First-principles data

| compound | space group | case | method | PBEsol-BTE ⟨κ_lat⟩ at 300 K [W/mK] |
|---|---|---|---|---|
| Th₂N₂ClF | P4/nmm | temperature: 300 | Boltzmann equation in PBEsol | 5.71 |